PBEsol+U gives CuGaSeS [Cc] a conduction-band effective mass of 0.11 m₀.
MGGAC gives Al₂In₂P₃Sb [Pmm2] a conduction-band effective mass of 0.31 m₀.
DFT (PBEsol) predicts that MgCd₃Se₂Te₂ [Cmm2] has a conduction-band effective mass of 0.09 m₀.
DFT (PBEsol) gives Rb₂YH₅ [I4mm] a conduction-band effective mass of 1.67 m₀.
DFT (PBEsol) predicts that Sc₂GaAl₂N₅ [R3m] has a conduction-band effective mass of 0.42 m₀.
TASK gives HfSnPtSe₆ [Cm] a conduction-band effective mass of 0.83 m₀.
DFT (PBEsol) predicts that Al₅P₄Sb [Imm2] has a conduction-band effective mass of 0.32 m₀.
DFT (PBEsol) predicts that Sr4As2BrI [R-3m] has a conduction-band effective mass of 0.40 m₀.
DFT (r2SCAN) gives Cd₄S₂SeTe [I4̄] a conduction-band effective mass of 0.12 m₀.
DFT (r2SCAN) predicts that Li2HgSnSeTe3 [Cm] (remark: doubtful) has a conduction-band effective mass of 0.14 m₀.
MGGAC predicts that InAl₄P₂Sb₃ [R3m] has a conduction-band effective mass of 0.22 m₀.
DFT (r2SCAN) predicts that MgZn3S2Te2 [C2] has a conduction-band effective mass of 0.17 m₀.
DFT (PBEsol) gives Ga₃BP₄ [R3m] a conduction-band effective mass of 0.25 m₀.
WC predicts that Ba2CdF6 [Immm] has a conduction-band effective mass of 0.61 m₀.
DFT (r2SCAN) gives Cs₂Pd₂CoS₄ [Fmmm] a conduction-band effective mass of 0.95 m₀.
DFT (LDA) gives SrZn₂P₂ [P3̄m1] (under 12 GPa) (remark: doubtful) a conduction-band effective mass of 0.33 m₀.